{"formula": "Si(110) slab with H atoms on the remaining surface sites", "case": "band of the scissor of AsH2 bonded to Ge (one mode per cell) at the reacting site after the step AsH3(g) → AsH2* + H* (at two bonded surface atoms (bare Ge and bare Ge)), cell covering 1.3 square nanometres", "xc": "rev-vdW-DF2", "remark": "not checked against measurements; the product may have lower forms", "IR band intensity per simulation cell (electric field along the surface normal) [km/mol]": 0.0}
{"formula": "α-cristobalite SiO2(101) with 4.9 single silanols per nm²", "case": "band of the symmetric C-H stretch of CH3 bonded to Si (3 modes per cell) at the reacting site before the step O-SiMe3* + ZnEt2 → O-ZnEt* + SiMe3Et (earlier: SiMe3(NMe2) binds at O-H and loses NMe2 as HNMe2), 1.6 nm² cell", "xc": "r2SCAN+rVV10", "remark": "not checked against measurements", "IR band intensity per simulation cell (electric field along the surface normal) [km/mol]": 2.2}
{"formula": "(0001)-oriented β-Si3N4 with 6.0 OH and 6.0 NH surface species per nm²", "case": "band of the bend of OH bonded to Si (3 modes per cell) at the reacting site after the step O-H* + Hf(NMe2)4 → O-Hf(NMe2)3* + HNMe2, cell covering 1.5 square nanometres", "xc": "rev-vdW-DF2", "remark": "not checked against measurements; the product may have lower forms", "IR band intensity per simulation cell (electric field along the surface normal) [km/mol]": 80}
{"formula": "amorphous InGaZnO4 surface model (OH coverage = 6.9 nm⁻²)", "case": "band of the Ga-O stretch of OH bonded to Ga (mixed with the bend of OH bonded to two Zn; the lower in wavenumber of 2 such; 2 modes per cell) at the reacting site before the step O-H* + HfCl4 → O-HfCl3* + HCl, cell covering 1.2 square nanometres", "xc": "PBEsol", "remark": "not checked against measurements; one small patch, and a learned potential made the glass; rough, from few k-points", "per-cell infrared absorption intensity summed over x and y in the surface plane [km/mol]": 44}
{"formula": "bare Mo(110)", "case": "band of the symmetric Mo-C stretch of CH2 bonded to C and three Mo (mixed with the skeletal bend at CH2 bonded to C and three Mo; skeletal bend at Mo bonded to C and 10 Mo; one mode per cell) at the reacting site before the step Et* → CH2=CH2* + H* (earlier: Et is adsorbed alone), 1.1 nm² cell", "xc": "rev-vdW-DF2", "remark": "not checked against measurements", "IR band intensity per simulation cell (electric field along the surface normal) [km/mol]": 0.0}
{"formula": "pristine Ru(0001)", "case": "band of the torsion of CH3 bonded to N (6 modes per cell) at the reacting site after the step Ti(NMe2)4 → Ti(NMe2)3* + NMe2*, cell covering 1.0 square nanometres", "xc": "rev-vdW-DF2", "remark": "not checked against measurements; the product may have lower forms", "IR band intensity per simulation cell (electric field along the surface normal) [km/mol]": 5.9}
{"formula": "pristine Ir(111)", "case": "band of the Ir-H stretch of IrH bonded to 9 Ir and Si (one mode per cell) at the reacting site after the step SiH3* → SiH2* + H* (earlier: SiH4 dissociates at its bond to H), cell covering 1.0 square nanometres", "xc": "rev-vdW-DF2", "remark": "not checked against measurements; one H had left the Si atom beforehand, which the equation doesn't show; the product may have lower forms", "IR band intensity per simulation cell (electric field along the surface normal) [km/mol]": 0.4}